When a freestanding (-111)-oriented monoclinic ZrO2 (P21/c) thin film with a thickness of 5 cation layers (1 H2O adsorbed on each surface per 44 Å² cell) is calculated with r²SCAN+rVV10 (remark: not checked against measurements; sensitive to the arrangement of H; the k-mesh can miss a band edge), the mean ionization potential (IP) of the top and bottom surfaces is 6.50 eV, the E_vac − E_CBM averaged over both faces is 2.28 eV and the theoretical band gap (counting any surface states) is 4.2 eV.
When an unsupported 5-cation-layer (100) slab cleaved from ferroelectric o-Hf0.5Zr0.5O2 (Pca21) (bare faces, alternately stacked Hf and Zr planes, polar direction parallel to c) is calculated with one-shot HSE06 on r²SCAN+rVV10 orbitals and geometries (remark: this method missed its lab check; the k-mesh can miss a band edge), the IE from the bulk valence band edge (P⁺ face) is 8.56 eV and the E_vac − E_VBM(bulk) at the negative polar surface is 8.69 eV.
When a free-standing (100) film of 8 cation layers cut from tetragonal (P42/nmc) HfO2 (indexed on a 3.6 × 3.6 × 5.2 Å cell, 1×2 cell, bare) is calculated with r²SCAN+rVV10 (remark: not checked against measurements; it may have no barrier to the lower form; only metastable; the k-mesh can miss a band edge), the ionization energy (IE) on the side with the higher vacuum energy is 6.18 eV, the ionization energy (IE) on the side with the lower vacuum energy is 5.71 eV, the χ (face with higher E_vac) is 2.44 eV, the E_EA on the low-vacuum-level side of the slab is 1.97 eV and the theoretical band gap (counting any surface states) is 3.8 eV.